DFT results

When Na2ClI (space group #166) is calculated with DFT (LDA), the ΔE_f is -1.7 eV/atom.

When Co2Ni3Si10 (space group #12) is calculated with DFT (LDA) (remark: doubtful: it includes the strain energy of another functional's geometry), the ΔE_f is -0.5 eV/atom.